DFT results

[TM] ScZrSnC (P-6m2), neutral scandium antisite on the zirconium site, 32-atom cell: density of states within about 0.4 eV of the Fermi energy = 0.367 states/eV per atom
[r²SCAN+rVV10] FeSi (Pm-3m), Hf substituting for Fe, 1 in 16: density of states within about 0.4 eV of the Fermi energy = 0.376 states/eV per atom, spin polarisation of the electronic states near the Fermi level = 29.46 %, M_tot per cell = 2.754 Bohr magnetons, maximum local spin moment = 0.408 Bohr magnetons
[r²SCAN+rVV10] D019 MoIr₃: density of states within about 0.4 eV of the Fermi energy = 0.595 states/eV per atom
[r2SCAN meta-GGA] ZnGeAs2 (Ama2): density of states within about 0.4 eV of the Fermi energy = 0.086 states/eV per atom
[HSE06 hybrid DFT] EuMg₂Sb₂ (P-3m1), neutral missing magnesium atom, 30-atom cell: density of states within about 0.4 eV of the Fermi energy = 0.315 states/eV per atom, spin polarisation of the electronic states near the Fermi level = 48.98 %, M_tot per cell = 40.43 Bohr magnetons, maximum local spin moment = 6.926 Bohr magnetons
[r2SCAN meta-GGA] Ti₄RuNi₃Si₄ (Pm), neutral ruthenium antisite on the titanium site (site 1 of 4), 24-atom cell: density of states within about 0.4 eV of the Fermi energy = 0.622 states/eV per atom
[HISS] Mg₆RhAg (I4/mmm): density of states within about 0.4 eV of the Fermi energy = 0.281 states/eV per atom
[rVV10] TaW3S5Se3 (P1), neutral Se vacancy (site 1 of 3), 24-atom cell: density of states within about 0.4 eV of the Fermi energy = 0.347 states/eV per atom
[r2SCAN meta-GGA] A15 V₃Pd: density of states within about 0.4 eV of the Fermi energy = 1.272 states/eV per atom
[BEEF-vdW] Ti₇Co₆ (R-3m), neutral interstitial oxygen atom, 52-atom cell: density of states within about 0.4 eV of the Fermi energy = 1.110 states/eV per atom
[MS1] rock-salt YP (Fm-3m): density of states within about 0.4 eV of the Fermi energy = 0.067 states/eV per atom
[r²SCAN+SOC] Sc₃AsTe (P2₁/m), bismuth substitutional on scandium (12-fold site), 1 in 18: density of states within about 0.4 eV of the Fermi energy = 0.700 states/eV per atom
[DFT (PBEsol)] Ba₂GeTe₅ (Cm): density of states within about 0.4 eV of the Fermi energy = 0.166 states/eV per atom
[HSE06 hybrid DFT] In₃Se₄, neutral missing selenium atom (6-fold site) in a sheet, 28-atom cell: density of states within about 0.4 eV of the Fermi energy = 0.116 states/eV per atom
[DFT (PBEsol)] Ta₂W₄Mo (Cm), neutral missing tungsten atom (site 1 of 4), 28-atom cell: density of states within about 0.4 eV of the Fermi energy = 0.596 states/eV per atom
[BEEF-vdW] Cu₆ZnCdSn₄O₁₂ (I4mm): density of states within about 0.4 eV of the Fermi energy = 0.390 states/eV per atom
[r²SCAN+rVV10] VMo₂TaS₈ (Pmm2): density of states within about 0.4 eV of the Fermi energy = 0.469 states/eV per atom
[OFR2] Tl₂CuCl₂Br₂ (I4/mmm): density of states within about 0.4 eV of the Fermi energy = 0.370 states/eV per atom
[mBEEF] Ta₅W₂VC₈ (Cm): density of states within about 0.4 eV of the Fermi energy = 0.341 states/eV per atom
[BEEF-vdW] V₂Nb₃Ta₂C₇ (R3m), germanium substitutional on carbon (site 6 of 7), 4.76% Ge: density of states within about 0.4 eV of the Fermi energy = 0.453 states/eV per atom
[DFT (PBEsol)] FeNb₂O₆ (C2/m): density of states within about 0.4 eV of the Fermi energy = 0.295 states/eV per atom, spin polarisation of the electronic states near the Fermi level = -99.72 %, maximum local spin moment = 3.534 Bohr magnetons [observed: FeNb2O6 (Pbcn): ordered moment 3.87 μB (for Fe, 4.2 K)]
[DFT (PBEsol)] Ba₂Ag₃Al₄Sn (P-4m2) (remark: doubtful: it relaxed to a cell whose proportions differ from the given one's by over 8%): density of states within about 0.4 eV of the Fermi energy = 0.547 states/eV per atom
[N12] Fe5Co3B4 (Amm2), Ru substituting for Fe (next to 4 B, 5 Co and 6 Fe), 1 in 15: density of states within about 0.4 eV of the Fermi energy = 0.922 states/eV per atom, spin polarisation of the electronic states near the Fermi level = -26.93 %, M_tot per cell = 31.9 Bohr magnetons, maximum local spin moment = 1.894 Bohr magnetons
[DFT (PBEsol)] Ca₆YSe₈ (Fm-3m), neutral missing selenium atom (5-fold site), 30-atom cell: density of states within about 0.4 eV of the Fermi energy = 0.001 states/eV per atom